Simulation summary

gallium monoarsenide, gallium vacancy (V_Ga), charge -2, spin 1/2, about C3v symmetry, nucleus: Ga with 4 As at 2.45 to 2.46 Å, 6.21 Å from the atom with the most spin, mean of 3 alike | PBEsol on HSE06 geometries (remark: sensitive to the k-mesh) | site spin magnetisation (Voronoi-cell integration): 0.007 electrons
zinc-blende SiGe, iron interstitial (Fe_i), an ordered alloy, charge 0, spin 1, about Td symmetry, nucleus: Ge with 4 Si at 2.40 Å, 4.8 Å from the atom with the most spin, mean of 4 alike | HSE | site spin magnetisation (Voronoi-cell integration): 0.000 electrons | PAW-sphere s spin population of the atom: -0.002 electrons | p-projected spin magnetization within the atom's PAW sphere: 0.002 electrons
4H-carborundum, vacancy–titanium defect pair (V_C–Ti_Si), 4H polytype, charge +1, spin 1/2, on the hexagonal site of C and the quasi-cubic site of Si, about Cs symmetry, nucleus: Si with 4 C at 1.88 to 1.93 Å, 4.79 Å from the atom with the most spin | DD-PBE0 on HSE06 geometries | site spin magnetisation (Voronoi-cell integration): 0.018 electrons
baddeleyite (zirconium(IV) oxide), oxygen divacancy (V_O–V_O), charge -1, spin 1/2, on the O site with 4 Zr at a mean 2.21 Å and the O site with 4 Zr at a mean 2.21 Å, about Ci symmetry, nucleus: Zr with 6 O at 2.05 to 2.26 Å, 3.46 Å from the atom with the most spin, mean of 2 alike | PBEsol on HSE06 geometries | site spin magnetisation (Voronoi-cell integration): 0.022 electrons
HfO2 (Pca21), vacancy of O, charge -1, spin 1/2, on the O site with 4 Hf at a mean 2.18 Å, about C1 symmetry, nucleus: Hf with 6 O at 2.05 to 2.23 Å, 3.22 Å from the atom with the most spin | HSE (remark: the electron may be partly the host's own) | site spin magnetisation (Voronoi-cell integration): 0.122 electrons | PAW-sphere s spin population of the atom: 0.001 electrons | p-projected spin magnetization within the atom's PAW sphere: 0.002 electrons | d-projected spin magnetization within the atom's PAW sphere: 0.082 electrons
elemental silicon, oxygen–vacancy defect pair (O_i–V_Si), charge -1, spin 1/2, about C2v symmetry, nucleus: Si with 4 Si at 2.36 to 2.37 Å, 6.08 Å from the atom with the most spin, mean of 2 alike | DD-PBE0 on HSE06 geometries | site spin magnetisation (Voronoi-cell integration): 0.013 electrons
quartz (silicon(IV) oxide) (#154), oxygen–tin defect pair (O_i–Sn_Si), charge +1, spin 1/2, about C1 symmetry, nucleus: Si with 4 O at 1.61 to 1.62 Å, 3.67 Å from the atom with the most spin | PBEsol on HSE06 geometries | site spin magnetisation (Voronoi-cell integration): 0.000 electrons
zinc monoxide, hydrogen–nitrogen defect pair (H_i–N_O), charge +1, spin 1/2, about Cs symmetry, nucleus: N with 1 H at 1.03 Å and 3 Zn at 1.98 to 2.30 Å, part of the defect and with the most spin | r2SCAN on HSE06 geometries | site spin magnetisation (Voronoi-cell integration): 0.622 electrons
β-trisilicon tetranitride (#176), vacancy–carbon defect pair (V_N–C_N), charge -1, spin 1/2, on the N site with 3 Si at a mean 1.73 Å and the N site with 3 Si at a mean 1.74 Å, about Cs symmetry, nucleus: Si with 3 N at 1.75 to 1.77 Å, with the most spin | r2SCAN on HSE06 geometries | site spin magnetisation (Voronoi-cell integration): 0.431 electrons
Si2N2O (Cmc21), Al on Si's site, charge +1, spin 1, about C1 symmetry, nucleus: Si with 1 O at 1.60 Å and 3 N at 1.70 to 1.77 Å, 1.77 Å from the atom with the most spin, mean of 2 alike | PBEsol on HSE06 geometries | site spin magnetisation (Voronoi-cell integration): -0.002 electrons
HfSiO4 (I41/amd), vacancy of Si, charge -2, spin 1, about C2 symmetry, nucleus: Hf with 8 O at 1.93 to 2.37 Å, 4.42 Å from the atom with the most spin, mean of 2 alike | r2SCAN on HSE06 geometries (remark: this charge is never the stable one) | site spin magnetisation (Voronoi-cell integration): 0.003 electrons
rutile tin(IV) oxide, vacancy–fluorine defect pair (V_Sn–F_O), charge -2, spin 1/2, about C1 symmetry, nucleus: Sn with 6 O at 1.93 to 2.12 Å, 2.1 Å from the atom with the most spin | PBEsol on HSE06 geometries | site spin magnetisation (Voronoi-cell integration): -0.006 electrons